Calculated properties

According to rev-vdW-DF2, Ti(CH3NCH2)(N(CH3)2)2Cp adsorbed on N/Ti-terminated TiN(100) has a maximum C-N bond length within the adsorbate of 1.47 Å and a maximum C–C bond distance in the adsorbate of 1.45 Å.
According to ωB97M-V without VV10//ωB97X-D3(BJ), gaseous MoO2MeCl (name: chloro(methyl)dioxomolybdenum) has a μ of 2.46 D.
At the CCSD(T)//ωB97X-D3(BJ) level, the gas-phase dissociative electron attachment e⁻ + GeHMe2Cl → GeHMeCl + CH3⁻ (remark: not checked against measurements) shows a thermochemical onset at 0 K of 3.40 eV.
At the rev-vdW-DF2 level, PtF4 adsorbed on Si-terminated PtSi(011) (axes b < a < c) (remark: this method missed its lab check on binding energies) shows a Gibbs adsorption energy within the harmonic approximation at 200 °C and 10 Pa of -4.22 eV, a Gibbs adsorption energy within the harmonic approximation at 300 °C and 10 Pa of -3.96 eV and a Gibbs adsorption energy within the harmonic approximation at 400 °C and 10 Pa of -3.70 eV.